Q: What does r²SCAN give for Au2 Ga1 Sr1 Zn1 (#119)?
A: The a is 4.369 Å, the unit-cell edge length c is 11.29 Å, the mass density is 9.508 g cm⁻³ and the average distance from each atom to its closest neighbor is 2.763 Å.

Task: estimate the r²SCAN result for silver zinc phosphate (AgZnPO₄) (#82) (under biaxial strain of -0.8% in the (001) plane).
Answer: a 5.100 Å, unit-cell edge length c 7.612 Å, mass density 4.500 g cm⁻³, average distance from each atom to its closest neighbor 1.718 Å, shortest Zn nearest-neighbour distance 1.943 Å and maximum first-shell bond length around zinc 1.943 Å

Task: estimate the HSE result for indium tantalate (InTaO₄) (#216).
Answer: a 8.887 Å, mass density 3.405 g cm⁻³ and average distance from each atom to its closest neighbor 1.864 Å

Q: What does r²SCAN give for Bi1 Cs1 F6 K2 (#146)?
A: The a is 6.741 Å, the unit-cell edge length c is 16.55 Å, the mass density is 4.085 g cm⁻³, the average distance from each atom to its closest neighbor is 2.396 Å, the shortest K nearest-neighbour distance is 2.595 Å and the maximum first-shell bond length around potassium is 2.713 Å.

Task: estimate the GGA-PBEsol result for N1 Y5 (#12).
Answer: a 6.018 Å, b-axis length 3.474 Å, unit-cell edge length c 14.81 Å, mass density 4.963 g cm⁻³, average distance from each atom to its closest neighbor 2.939 Å and average bond length from N to its 6 closest atoms 2.403 Å

Q: What does r²SCAN give for Ca4 Ir1 La4 Ru1 (#139) (under biaxial strain of -1% in the (001) plane)?
A: The a is 7.784 Å, the unit-cell edge length c is 11.93 Å, the mass density is 4.638 g cm⁻³, the average distance from each atom to its closest neighbor is 3.005 Å, the shortest Ru nearest-neighbour distance is 2.714 Å and the maximum first-shell bond length around ruthenium is 3.011 Å.

As measured, unstrained WOCl4 (I4) has a = 8.48, c = 3.99 Å. As measured, unstrained WOCl4 (tetragonal, I4) has a density of 3.95 g/cm³.
Q: What does r2SCAN+rVV10 give for tungsten oxytetrachloride (WOCl₄) (#79) (under biaxial strain of +0.5% in the (001) plane)?
A: The a is 8.471 Å, the unit-cell edge length c is 3.897 Å, the mass density is 4.058 g cm⁻³, the average distance from each atom to its closest neighbor is 2.106 Å, the shortest Cl nearest-neighbour distance is 2.293 Å and the maximum first-shell bond length around chlorine is 2.293 Å.

Q: What does r²SCAN give for Ge1 La4 Ru4 Si3 (#107) (under an applied pressure of 1 GPa)?
A: The a is 6.023 Å, the unit-cell edge length c is 14.18 Å, the mass density is 7.208 g cm⁻³, the average distance from each atom to its closest neighbor is 2.648 Å, the shortest La nearest-neighbour distance is 3.069 Å and the maximum first-shell bond length around lanthanum is 3.691 Å.

Q: What does r²SCAN give for Cd1 In1 Pd3 Si1 (#160)?
A: The a is 5.546 Å, the unit-cell edge length c is 11.24 Å, the mass density is 9.557 g cm⁻³, the average distance from each atom to its closest neighbor is 2.580 Å and the average bond length from In to its 16 closest atoms is 3.106 Å.

Measurements on Al4 Ge1 O8 (phase not stated) find a density of 3.63 g/cm³.
Task: estimate the r²SCAN result for Al4 Ge1 O8 (#12).
Answer: a 11.73 Å, b-axis length 2.911 Å, unit-cell edge length c 9.144 Å, mass density 3.989 g cm⁻³, average distance from each atom to its closest neighbor 1.793 Å and β angle of the conventional unit cell 124.6 °

Q: What does r²SCAN give for Ag1 Al1 S4 Sn1 (#82)?
A: The a is 5.787 Å, the unit-cell edge length c is 10.11 Å, the mass density is 3.746 g cm⁻³, the average distance from each atom to its closest neighbor is 2.325 Å, the shortest Sn nearest-neighbour distance is 2.415 Å and the maximum first-shell bond length around tin is 2.415 Å.

When unstrained BP (cubic, F-43m) is measured, the density is 2.9 g/cm³ (298 K).
Task: estimate the r²SCAN result for wurtzite BP (P63mc) (-3.6% uniaxial strain along [0001]).
Answer: a 3.196 Å, unit-cell edge length c 5.105 Å, mass density 3.072 g cm⁻³, average distance from each atom to its closest neighbor 1.926 Å, shortest B nearest-neighbour distance 1.926 Å and maximum first-shell bond length around boron 1.949 Å

Task: estimate the r²SCAN result for Au1 In1 Sn1 (#186).
Answer: a 4.523 Å, unit-cell edge length c 8.230 Å, mass density 9.806 g cm⁻³ and average distance from each atom to its closest neighbor 2.838 Å

Task: estimate the r²SCAN result for Au2 Ba1 O2 (#141).
Answer: a 6.006 Å, unit-cell edge length c 10.61 Å, mass density 9.773 g cm⁻³ and average distance from each atom to its closest neighbor 2.148 Å

Task: estimate the r²SCAN result for Cu1 Mg1 Zr4 (#123).
Answer: a 3.159 Å, unit-cell edge length c 12.80 Å, mass density 5.883 g cm⁻³, average distance from each atom to its closest neighbor 2.992 Å and average bond length from Mg to its 12 closest atoms 3.261 Å

Task: estimate the r²SCAN result for SnGe2Si5 (Pmm2) (-2.4% biaxial strain in the (100) plane).
Answer: a 4.031 Å, b-axis length 3.887 Å, unit-cell edge length c 11.03 Å, mass density 3.887 g cm⁻³, average distance from each atom to its closest neighbor 2.387 Å and shortest Ge nearest-neighbour distance 2.374 Å

Task: estimate the r²SCAN result for Al2 C4 Nb5 Ti1 (#156).
Answer: a 3.122 Å, unit-cell edge length c 19.00 Å, mass density 6.363 g cm⁻³ and average distance from each atom to its closest neighbor 2.286 Å

Task: estimate the r²SCAN result for Ag4 Sr1 Zn1 (#187).
Answer: a 5.764 Å, unit-cell edge length c 4.397 Å, mass density 7.672 g cm⁻³, average distance from each atom to its closest neighbor 2.843 Å and average bond length from Zn to its 6 closest atoms 2.739 Å

Q: What does r²SCAN give for As2 In5 N1 P2 (#160) (under biaxial strain of -2.4% in the (0001) plane)?
A: The a is 4.012 Å, the unit-cell edge length c is 51.30 Å, the mass density is 5.572 g cm⁻³, the average distance from each atom to its closest neighbor is 2.439 Å, the shortest As nearest-neighbour distance is 2.557 Å and the maximum first-shell bond length around arsenic is 2.620 Å.

Task: estimate the HSE result for Al1 Be1 Ga1 Se4 (#82) (under biaxial strain of -1.6% in the (001) plane).
Answer: a 5.345 Å, unit-cell edge length c 10.83 Å, mass density 4.525 g cm⁻³, average distance from each atom to its closest neighbor 2.289 Å, shortest Al nearest-neighbour distance 2.393 Å and maximum first-shell bond length around aluminum 2.393 Å

Task: estimate the r²SCAN result for O8 Ti1 Zn6 (#225).
Answer: a 8.525 Å, mass density 6.091 g cm⁻³, average distance from each atom to its closest neighbor 2.054 Å, shortest Ti nearest-neighbour distance 1.965 Å and maximum first-shell bond length around titanium 1.965 Å

Task: estimate the r²SCAN result for ordered In₀.₈Al₀.₂As (#44).
Answer: a 4.255 Å, b-axis length 21.29 Å, unit-cell edge length c 6.014 Å, mass density 5.248 g cm⁻³ and average distance from each atom to its closest neighbor 2.568 Å

Q: What does GGA-PBEsol give for Al4 Ga2 Pd1 Y1 (#123)?
A: The a is 4.154 Å, the unit-cell edge length c is 8.291 Å, the mass density is 5.137 g cm⁻³ and the average distance from each atom to its closest neighbor is 2.567 Å.

Task: estimate the r²SCAN result for ordered In₀.₅Al₀.₅P (#156).
Answer: a 4.007 Å, unit-cell edge length c 6.609 Å, mass density 3.680 g cm⁻³, average distance from each atom to its closest neighbor 2.415 Å, shortest P nearest-neighbour distance 2.364 Å and maximum first-shell bond length around phosphorus 2.559 Å